Calculated properties

According to DFT-r2SCAN, a Si₂Ge≡Ge• centre near the SiO2/relaxed Si0.5Ge0.5(001) interface (1.4 Å into the Si0.5Ge0.5 from interface 1, total charge 0, reaction: Ge• + H2 → Ge-H + H) (remark: one path at one site in one model; the released atom ends up bonded, not free; the same calculation in HSE06 missed its lab check) has an initial-state energy relative to the isolated neutral dangling bond and gas-phase H2 of 0.19 eV, a ΔETS vs. DB⁰ + H2(g) of 1.51 eV, an energy of the final state with respect to the neutral dangling bond plus free H2 of 0.58 eV and a reaction energy from isolated reactants to isolated products of 1.58 eV.
According to HISS, a near-interface N dangling bond back-bonded to three Ga atoms in Al2SiO5/GaN(0001) (1.1 Å into the GaN from interface 2, the N face, (000-1), of GaN against Al2SiO5, total charge 0, reaction: among the atoms of N• + H2, a step that breaks N-H and forms N-H) (remark: one path at one site in one model; the dangling bond's spin starts on another atom; not checked against measurements) has an initial-state energy relative to the isolated neutral dangling bond and gas-phase H2 of 0.16 eV, an energy of the final state with respect to the neutral dangling bond plus free H2 of 0.16 eV and a reaction energy from isolated reactants to isolated products of -0.36 eV.
According to HISS, a Si dangling bond (backed by three Si, a model of the Pb1 centre) near the interface of SiO2 on Si(001) (model 3) (1.0 Å into the Si from interface 1, total charge 0, reaction: Si• + H2 → Si-H + H) (remark: one path at one site in one model; the same calculation in HSE06 missed its lab check) has an initial-state energy relative to the isolated neutral dangling bond and gas-phase H2 of 0.12 eV, a ΔETS vs. DB⁰ + H2(g) of 1.32 eV, an energy of the final state with respect to the neutral dangling bond plus free H2 of 1.16 eV and a reaction energy from isolated reactants to isolated products of 1.15 eV.
At the r2SCAN+rVV10 level, an N dangling bond (backed by three Ga) near the interface of SiO2 on the polar faces of GaN (0.8 Å into the GaN from interface 2, the N face, (000-1), of GaN against SiO2, total charge 0, reaction: N• + H2 → N-H + H) (remark: one path at one site in one model; not checked against measurements) shows an initial-state energy relative to the isolated neutral dangling bond and gas-phase H2 of -0.12 eV, an energy of the final state with respect to the neutral dangling bond plus free H2 of -0.46 eV and a reaction energy from isolated reactants to isolated products of -0.31 eV.
According to DFT-HSE06, a gallium dangling bond back-bonded to three arsenic atoms near the interface of HfO2 with the (110) surface of GaAs (1.0 Å into the GaAs from interface 2, the lower (110) face of GaAs against HfO2, total charge 0, reaction: Ga• + H2 → Ga-H + H) (remark: one path at one site in one model; the released atom ends up bonded, not free; not checked against measurements) has an initial-state energy relative to the isolated neutral dangling bond and gas-phase H2 of 0.35 eV, a ΔETS vs. DB⁰ + H2(g) of 0.95 eV, an energy of the final state with respect to the neutral dangling bond plus free H2 of 0.28 eV and a reaction energy from isolated reactants to isolated products of 1.49 eV.
At the LC-ωPBE level, an N dangling bond (backed by two Si) near the interface of Si3N4 on the polar faces of Al0.25Ga0.75N (2.4 Å into the amorphous Si3N4 from interface 2, the N face, (000-1), of Al0.25Ga0.75N against Si3N4, total charge 0, reaction: N• + H2 → N-H + H) (remark: one path at one site in one model; the released atom ends up bonded, not free; not checked against measurements) shows an initial-state energy relative to the isolated neutral dangling bond and gas-phase H2 of 0.35 eV, a ΔETS vs. DB⁰ + H2(g) of 1.38 eV and a reaction energy from isolated reactants to isolated products of 0.16 eV.
According to LC-ωPBE, a dangling bond of Si3≡Si• type near the Si(001)/Al2O3 interface (0.9 Å into the Si from interface 1, the upper (001) face of Si against Al2O3, total charge 0, reaction: Si• + H2 → Si-H + H) (remark: one path at one site in one model; the bonds that change differ from those named; the released atom ends up bonded, not free; the same calculation in HSE06 missed its lab check) has an initial-state energy relative to the isolated neutral dangling bond and gas-phase H2 of 0.36 eV, a ΔETS vs. DB⁰ + H2(g) of 1.41 eV, an energy of the final state with respect to the neutral dangling bond plus free H2 of -0.35 eV and a reaction energy from isolated reactants to isolated products of 1.22 eV.
According to RPBE, a Si₂Ge≡Ge• centre near the SiO2/relaxed Si0.75Ge0.25(001) interface (0.9 Å into the Si0.75Ge0.25 from interface 1, total charge 0, reaction: Ge• + H2 → Ge-H + H) (remark: one path at one site in one model; the released atom ends up bonded, not free; an end point may not be fully relaxed; the same calculation in HSE06 missed its lab check) has an initial-state energy relative to the isolated neutral dangling bond and gas-phase H2 of 0.21 eV, a ΔETS vs. DB⁰ + H2(g) of 1.47 eV, an energy of the final state with respect to the neutral dangling bond plus free H2 of 1.06 eV and a reaction energy from isolated reactants to isolated products of 1.51 eV.
At the HISS level, an N dangling bond (backed by two Si) near the interface of Si3N4 on the polar faces of GaN (2.4 Å into the amorphous Si3N4 from interface 2, the N face, (000-1), of GaN against Si3N4, total charge 0, reaction: N• + H2 → N-H + H) (remark: one path at one site in one model; the released atom ends up bonded, not free; not checked against measurements) shows an initial-state energy relative to the isolated neutral dangling bond and gas-phase H2 of 0.32 eV, a ΔETS vs. DB⁰ + H2(g) of 1.36 eV and a reaction energy from isolated reactants to isolated products of 0.23 eV.
At the HISS level, a near-interfacial N-centered dangling bond in Al2O3-on-Al0.25Ga0.75N(0001) (back-bond atoms: 2 Ga, 1 Al) (1.1 Å into the Al0.25Ga0.75N from interface 2, the N face, (000-1), of Al0.25Ga0.75N against Al2O3, total charge 0, reaction: N• + H2 → N-H + H) (remark: one path at one site in one model; the start was held apart, and is no minimum; not checked against measurements) shows an initial-state energy relative to the isolated neutral dangling bond and gas-phase H2 of 0.78 eV.
According to LC-ωPBE, a dangling bond of Ge3≡Ge• type near the Ge(001)/HfO2 interface (0.7 Å into the Ge from interface 2, the lower (001) face of Ge against HfO2, total charge 0, reaction: Ge• + H2 → Ge-H + H) (remark: one path at one site in one model; the released atom ends up bonded, not free; an end point may not be fully relaxed; may include a change elsewhere in the stack; the path dips below its start; not checked against measurements) has an initial-state energy relative to the isolated neutral dangling bond and gas-phase H2 of 0.38 eV.
At the HISS level, a Si dangling bond (backed by three Si, a centre of the Pb family) near the interface of HfO2 over a SiO2 interfacial layer on Si(110) (0.7 Å into the Si from interface 1, the upper (110) face of Si against SiO2, total charge 0, reaction: Si• + H2 → Si-H + H) (remark: one path at one site in one model; an end point may not be fully relaxed; the same calculation in HSE06 missed its lab check) shows an initial-state energy relative to the isolated neutral dangling bond and gas-phase H2 of 0.19 eV, a ΔETS vs. DB⁰ + H2(g) of 1.17 eV, an energy of the final state with respect to the neutral dangling bond plus free H2 of 1.10 eV and a reaction energy from isolated reactants to isolated products of 1.05 eV.
According to DFT-HSE06, a Ga dangling bond with two As and one O back-bond near the Al2O3/Ga-terminated GaAs(001) interface (0.8 Å into the GaAs from interface 1, the upper cation-terminated (001) face of GaAs against Al2O3, total charge 0, reaction: Ga• + H2 → Ga-H + H) (remark: one path at one site in one model; the released atom ends up bonded, not free; not checked against measurements) has an initial-state energy relative to the isolated neutral dangling bond and gas-phase H2 of 0.52 eV, a ΔETS vs. DB⁰ + H2(g) of 1.24 eV, an energy of the final state with respect to the neutral dangling bond plus free H2 of 0.39 eV and a reaction energy from isolated reactants to isolated products of 1.40 eV.
According to LC-ωPBE, a near-interface C dangling bond with three Si neighbours in SiO2 on the polar 4H-SiC surfaces (0.8 Å into the 4H-SiC from interface 2, the C face, (000-1), of 4H-SiC against SiO2, total charge 0, reaction: C• + H2 → C-H + H) (remark: one path at one site in one model; the same calculation in HSE06 missed its lab check) has an initial-state energy relative to the isolated neutral dangling bond and gas-phase H2 of 0.70 eV, a ΔETS vs. DB⁰ + H2(g) of 0.81 eV and a reaction energy from isolated reactants to isolated products of -0.01 eV.
According to HISS, a Ge dangling bond (backed by three Ge) near the interface of nitrided GeO2 on Ge(001) (0.9 Å into the Ge from interface 2, total charge 0, reaction: Ge• + H2 → Ge-H + H) (remark: one path at one site in one model; the released atom ends up bonded, not free; not checked against measurements) has an initial-state energy relative to the isolated neutral dangling bond and gas-phase H2 of 0.04 eV, a ΔETS vs. DB⁰ + H2(g) of 1.62 eV, an energy of the final state with respect to the neutral dangling bond plus free H2 of 0.85 eV and a reaction energy from isolated reactants to isolated products of 1.53 eV.
According to RPBE, a C dangling bond (backed by three Si) near the interface of Al2O3 on 4H-SiC(0001) (0.9 Å into the 4H-SiC from interface 2, the C face, (000-1), of 4H-SiC against Al2O3, total charge 0, reaction: C• + H2 → C-H + H) (remark: one path at one site in one model; the released atom ends up bonded, not free; the start is hardly a minimum; the same calculation in HSE06 missed its lab check) has an initial-state energy relative to the isolated neutral dangling bond and gas-phase H2 of 1.29 eV.
At the LC-ωPBE level, an N dangling bond (backed by two Ga and one Al) near the interface of SiO2 on the polar faces of Al0.25Ga0.75N (0.8 Å into the Al0.25Ga0.75N from interface 2, the N face, (000-1), of Al0.25Ga0.75N against SiO2, total charge 0, reaction: N• + H2 → N-H + H) (remark: one path at one site in one model; the start is hardly a minimum; the reactants have a lower arrangement; not checked against measurements) shows an initial-state energy relative to the isolated neutral dangling bond and gas-phase H2 of 0.64 eV.
At the DFT-HSE06 level, a dangling bond of Si3≡Si• type near the Si(001)/HfO2 interface (0.6 Å into the Si from interface 1, the upper (001) face of Si against HfO2, total charge 0, reaction: Si• + H2 → Si-H + H) (remark: one path at one site in one model; the released atom ends up bonded, not free; this method missed its lab check) shows an initial-state energy relative to the isolated neutral dangling bond and gas-phase H2 of 0.36 eV, a ΔETS vs. DB⁰ + H2(g) of 1.38 eV, an energy of the final state with respect to the neutral dangling bond plus free H2 of 0.63 eV and a reaction energy from isolated reactants to isolated products of 1.24 eV.
According to HISS, a Si₂Ge≡Ge• centre near the SiO2/relaxed Si0.25Ge0.75(001) interface (0.9 Å into the Si0.25Ge0.75 from interface 1, total charge 0, reaction: Ge• + H2 → Ge-H + H) (remark: one path at one site in one model; the released atom ends up bonded, not free; the same calculation in HSE06 missed its lab check) has an initial-state energy relative to the isolated neutral dangling bond and gas-phase H2 of 0.03 eV, a ΔETS vs. DB⁰ + H2(g) of 0.92 eV and a reaction energy from isolated reactants to isolated products of 1.20 eV.
According to RPBE, a dangling bond of Ge3≡Ge• type near the Ge(001)/SiO2 interface (0.7 Å into the Ge from interface 1, total charge 0, reaction: Ge• + H2 → Ge-H + H) (remark: one path at one site in one model; not checked against measurements) has an initial-state energy relative to the isolated neutral dangling bond and gas-phase H2 of 0.14 eV, a ΔETS vs. DB⁰ + H2(g) of 1.97 eV, an energy of the final state with respect to the neutral dangling bond plus free H2 of 1.85 eV and a reaction energy from isolated reactants to isolated products of 1.74 eV.
At the DFT-r2SCAN level, a Si dangling bond (backed by two Si and one Ge) near the interface of HfO2/SiO2 on Si0.5Ge0.5(001) strained to Si (0.6 Å into the Si0.5Ge0.5 from interface 4, the lower (001) face of Si0.5Ge0.5 against SiO2, total charge 0, reaction: Si• + H2 → Si-H + H) (remark: one path at one site in one model; the released atom ends up bonded, not free; the same calculation in HSE06 missed its lab check) shows an initial-state energy relative to the isolated neutral dangling bond and gas-phase H2 of 0.28 eV, a ΔETS vs. DB⁰ + H2(g) of 1.28 eV and a reaction energy from isolated reactants to isolated products of 1.35 eV.
At the r2SCAN+rVV10 level, a dangling-bond center As2O≡In• near the interface between HfO2 and an In-terminated InAs(001) substrate (0.3 Å into the InAs from interface 1, the upper cation-terminated (001) face of InAs against HfO2, total charge 0, reaction: In• + H2 → In-H + H) (remark: one path at one site in one model; the released atom ends up bonded, not free; an end point may not be fully relaxed; not checked against measurements) shows an initial-state energy relative to the isolated neutral dangling bond and gas-phase H2 of 0.07 eV, a ΔETS vs. DB⁰ + H2(g) of 1.35 eV and a reaction energy from isolated reactants to isolated products of 1.98 eV.
According to DFT-r2SCAN, a dangling bond of Si3≡Si• type near the Si(001)/Si2N2O interface (1.0 Å into the Si from interface 2, total charge 0, reaction: Si• + H2 → Si-H + H) (remark: one path at one site in one model; the released atom ends up bonded, not free; an end point may not be fully relaxed; the same calculation in HSE06 missed its lab check) has an initial-state energy relative to the isolated neutral dangling bond and gas-phase H2 of 0.59 eV, a ΔETS vs. DB⁰ + H2(g) of 1.39 eV and a reaction energy from isolated reactants to isolated products of 1.36 eV.
At the HISS level, a Ge dangling bond (backed by two Ge and one O) near the interface of Al2O3 on Ge(001) (0.3 Å into the Ge from interface 2, the lower (001) face of Ge against Al2O3, total charge 0, reaction: Ge• + H2 → Ge-H + H) (remark: one path at one site in one model; the released atom ends up bonded, not free; an end point may not be fully relaxed; the path dips below its start; not checked against measurements) shows an initial-state energy relative to the isolated neutral dangling bond and gas-phase H2 of 0.28 eV.